First-principles data

We ran r2SCAN+rVV10 on the removal of one surface atom as SiF(g) on silicon (100)-(2×1) with a single chlorine on each dimer atom, after 6.8 Cl per nm² are replaced by fluorine (1.18 nm² cell) (remark: not checked against measurements; an upper bound) and found that its removal energy at the easiest site found, with any ligands taken from the surface is 6.08 eV.
We ran rev-vdW-DF2//r2SCAN+rVV10 on the removal of one surface atom as H2O(g) on hydroxylated (1̄11) surface of monoclinic HfO₂ (2.3 μ1-OH and 2.3 bridging OH per nm²) with 1.5 HCl per nm² adsorbed (1.31 nm² cell) (remark: not checked against measurements; an upper bound) and found that its removal energy at the easiest site found, with any ligands taken from the surface is 1.23 eV.
We ran HSE06//r2SCAN+rVV10 on the removal of one surface atom as Ge(g) on germanium (100) surface, initially bare with p(2×2) buckled dimers, with 1.6 × 10¹⁴ O atoms/cm² adsorbed (1.28 nm² cell) (remark: not checked against measurements; a rebuilt layer, which a real surface needn't reach; an upper bound) and found that its removal energy at the easiest site found, with any ligands taken from the surface is 4.97 eV.
When the removal of one surface atom as H2O(g) on initially bare bixbyite In2O3(111), after adsorbing 6.8 HF per nm² (1.78 nm² cell) is calculated with rev-vdW-DF2//r2SCAN+rVV10 (remark: not checked against measurements; a rebuilt layer, which a real surface needn't reach; an upper bound), the removal energy at the easiest site found, with any ligands taken from the surface is 0.91 eV.
We ran r2SCAN+rVV10 on the removal of one surface atom as NH3(g) on initially bare AlN(10-10), after adsorbing 3.2 HCl per nm² (0.93 nm² cell) (remark: not checked against measurements; an upper bound) and found that its removal energy at the easiest site found, with any ligands taken from the surface is 6.11 eV.
When the removal of one surface atom as ZnCl2(g) on Cl-substituted, initially bare wurtzite ZnO(101̄0) (6.0 O nm⁻² removed, 2 Cl added per O removed) (1.34 nm² cell) is calculated with r2SCAN+rVV10 (remark: not checked against measurements; an upper bound), the removal energy at the easiest site found, with any ligands taken from the surface is 2.76 eV.
When the removal of one surface atom as CF4(g) on F-covered diamond(100) at 11.9 F atoms/nm², starting from the clean (2×1) symmetric-dimer surface (1.01 nm² cell) is calculated with r2SCAN+rVV10 (remark: not checked against measurements; an upper bound; r2SCAN+rVV10's magnetism here may be an artefact), the removal energy at the easiest site found, with any ligands taken from the surface is 7.47 eV.
We ran RPBE//r2SCAN+rVV10 on the removal of one surface atom as SiCl4(g) on rearranged form of bare β-Si3N4(0001), after replacing 1.3 N per nm² by 3 Cl each (1.50 nm² cell) (remark: not checked against measurements; a rebuilt layer, which a real surface needn't reach; an upper bound) and found that its removal energy at the easiest site found, with any ligands taken from the surface is 7.80 eV.
When the removal of one surface atom as SiF(g) on 4H-SiC(0001) slab with each top Si singly terminated by OH, after one-for-one replacement of OH with F to a coverage of 12.2 F/nm² (0.98 nm² cell) is calculated with HSE06//r2SCAN+rVV10 (remark: not checked against measurements; a rebuilt layer, which a real surface needn't reach; an upper bound; on the hexagonally stacked one of this polytype's two terraces; the starting surface has a lower form), the removal energy at the easiest site found, with any ligands taken from the surface is 9.46 eV.
When the removal of one surface atom as Cu(g) on Cl-adsorbed Cu(100) (θ = 3.9 Cl/nm², initially adsorbate-free surface) (1.01 nm² cell) is calculated with rev-vdW-DF2//r2SCAN+rVV10 (remark: not checked against measurements; an upper bound), the removal energy at the easiest site found, with any ligands taken from the surface is 3.88 eV.
We ran RPBE//r2SCAN+rVV10 on the removal of one surface atom as SiF4(g) on structurally rearranged amorphous SiO₂ carrying free OH groups after adsorbing 5.5 HF molecules per square nanometer (1.45 nm² cell) (remark: not checked against measurements; a rebuilt layer, which a real surface needn't reach; an upper bound; one patch of a glass that a learned potential made) and found that its removal energy at the easiest site found, with any ligands taken from the surface is -0.02 eV.
When the removal of one surface atom as Pt(g) on initially bare Pt(110), after adsorbing 1.1 Cl per nm² (0.87 nm² cell) is calculated with r2SCAN+rVV10 (remark: not checked against measurements; an upper bound; its electronic state is in doubt; r2SCAN+rVV10's magnetism here may be an artefact), the removal energy at the easiest site found, with any ligands taken from the surface is 6.06 eV.